We ran hybrid DFT (HSE06) on interstitial Cl in orthorhombic Sb2Se3 (space group Pnma) (with the pure elements as reservoirs) (remark: a lower state may be missing; the guest may have taken a host atom's site; not checked against measurements) and found that its formation energy for E<sub>F</sub> in the middle of the band gap is 0.23 eV, its lowest-formation-energy charge state at midgap is 1 e, its formation energy in the +3 charge state with the Fermi level at the valence band maximum is -1.25 eV and its formation energy in the +1 charge state with the Fermi level at the valence band maximum is -0.49 eV. We ran rev-vdW-DF2 with HSE06 band edges on the Ag<sub>i</sub> defect in orthorhombic strontium bismuth tantalate (space group Cmc2<sub>1</sub>) (Δμ<sub>i</sub> = 0 for all elements, relative to the elemental phases) (remark: a lower state may be missing; not checked against measurements) and found that its formation energy for E<sub>F</sub> in the middle of the band gap is 1.89 eV and its lowest-formation-energy charge state at midgap is 1 e. We ran rev-vdW-DF2 with HSE06 band edges on Pb on Zn's site in zinc-blende ZnSe (space group F-43m) (with the pure elements as reservoirs) (remark: not checked against measurements) and found that its formation energy for E<sub>F</sub> in the middle of the band gap is 1.84 eV and its lowest-formation-energy charge state at midgap is 0.00 e. When the Re<sub>Ta</sub> defect in ferroelectric lithium tantalate (Δμ<sub>i</sub> = 0 for all elements, relative to the elemental phases) is calculated with rev-vdW-DF2 with HSE06 band edges (remark: not checked against measurements), the formation energy for E<sub>F</sub> in the middle of the band gap is 4.59 eV and the lowest-formation-energy charge state at midgap is 2 e. When the Li<sub>i</sub> defect in tetragonal lead titanate (Δμ<sub>i</sub> = 0 for all elements, relative to the elemental phases) is calculated with r²SCAN with HSE06 band edges (remark: a lower state may be missing; not checked against measurements), the formation energy for E<sub>F</sub> in the middle of the band gap is -1.20 eV and the lowest-formation-energy charge state at midgap is 1 e. We ran r²SCAN with HSE06 band edges on the Cu<sub>Ga</sub> defect in cubic AlGa<sub>7</sub>As<sub>8</sub> (space group F-43m) (chemically ordered alloy, 4a site, 4 As neighbors, mean bond length 2.46 Å, elemental reservoirs) (remark: not checked against measurements) and found that its formation energy for E<sub>F</sub> in the middle of the band gap is 1.67 eV and its lowest-formation-energy charge state at midgap is -2 e. When the Gd<sub>Ba</sub> defect in rhombohedral barium titanate (space group R3m) (Δμ<sub>i</sub> = 0 for all elements, relative to the elemental phases) is calculated with rev-vdW-DF2 with HSE06 band edges (remark: the guest's 4f shell is frozen; not checked against measurements), the formation energy for E<sub>F</sub> in the middle of the band gap is -1.31 eV and the lowest-formation-energy charge state at midgap is 1 e. We ran r²SCAN with HSE06 band edges on the Mo<sub>Mg</sub> defect in cubic Zn<sub>3</sub>MgSe<sub>4</sub> (space group P-43m) (ordered alloy, chemical potentials referenced to the elemental phases) (remark: not checked against measurements) and found that its formation energy for E<sub>F</sub> in the middle of the band gap is 4.11 eV and its lowest-formation-energy charge state at midgap is 1 e. When the Ag<sub>Sc</sub> defect in cubic scandium oxide (space group Ia-3) (Wyckoff site 8a, coordination number 6 with O ligands, mean distance 2.12 Å, each chemical potential equal to the energy per atom of the pure element) is calculated with r²SCAN with HSE06 band edges (remark: not checked against measurements), the formation energy for E<sub>F</sub> in the middle of the band gap is 9.48 eV and the lowest-formation-energy charge state at midgap is -2 e. We ran rev-vdW-DF2 with HSE06 band edges on the Ir<sub>Sc</sub> defect in monoclinic Al<sub>7</sub>ScN<sub>8</sub> (space group Cm) (ordered alloy, chemical potentials referenced to the elemental phases) (remark: not checked against measurements) and found that its formation energy for E<sub>F</sub> in the middle of the band gap is 7.44 eV and its lowest-formation-energy charge state at midgap is 1 e. We ran rev-vdW-DF2 with HSE06 band edges on the Cr<sub>Al</sub> defect in cubic AlGa<sub>3</sub>P<sub>4</sub> (space group P-43m) (ordered alloy, chemical potentials referenced to the elemental phases) (remark: not checked against measurements) and found that its formation energy for E<sub>F</sub> in the middle of the band gap is 2.17 eV and its lowest-formation-energy charge state at midgap is 0.00 e. When the K<sub>Te</sub> defect in α-tellurium dioxide (space group P4<sub>1</sub>2<sub>1</sub>2) (Δμ<sub>i</sub> = 0 for all elements, relative to the elemental phases) is calculated with rev-vdW-DF2 with HSE06 band edges (remark: not checked against measurements), the formation energy for E<sub>F</sub> in the middle of the band gap is -0.48 eV and the lowest-formation-energy charge state at midgap is -3 e. When the Sb<sub>C</sub> defect in orthorhombic Si<sub>2</sub>CN<sub>4</sub> (silicon carbodiimide nitride) (space group Aea2) (Δμ<sub>i</sub> = 0 for all elements, relative to the elemental phases) is calculated with r²SCAN with HSE06 band edges (remark: not converged with the cell's size; not checked against measurements), the formation energy for E<sub>F</sub> in the middle of the band gap is 3.00 eV and the lowest-formation-energy charge state at midgap is -1 e. When the Ru<sub>Al</sub> defect in cubic Al<sub>3</sub>InP<sub>4</sub> (space group P-43m) (ordered alloy, chemical potentials referenced to the elemental phases) is calculated with hybrid DFT (HSE06) (remark: a hybrid suits this metal reservoir poorly; not checked against measurements), the formation energy for E<sub>F</sub> in the middle of the band gap is 2.38 eV, the lowest-formation-energy charge state at midgap is 0.00 e, the formation energy in the +1 charge state with the Fermi level at the valence band maximum is 1.46 eV, the formation energy in the 0 charge state with the Fermi level at the valence band maximum is 2.38 eV, the formation energy in the -1 charge state with the Fermi level at the valence band maximum is 4.09 eV and the formation energy in the -2 charge state with the Fermi level at the valence band maximum is 6.34 eV. When the Ru<sub>i</sub> defect in cubic Al<sub>3</sub>InAs<sub>4</sub> (space group P-43m) (ordered alloy, chemical potentials referenced to the elemental phases) is calculated with r²SCAN with HSE06 band edges (remark: a lower state may be missing; not checked against measurements), the formation energy for E<sub>F</sub> in the middle of the band gap is 2.43 eV and the lowest-formation-energy charge state at midgap is 0.00 e. We ran hybrid DFT (HSE06) on the Y<sub>Ga</sub> defect in luzonite AlGa<sub>3</sub>As<sub>4</sub> (space group P-43m) (ordered alloy, chemical potentials referenced to the elemental phases) (remark: a hybrid suits this metal reservoir poorly; not checked against measurements) and found that its formation energy for E<sub>F</sub> in the middle of the band gap is -0.39 eV, its lowest-formation-energy charge state at midgap is 0.00 e and its formation energy in the 0 charge state with the Fermi level at the valence band maximum is -0.39 eV.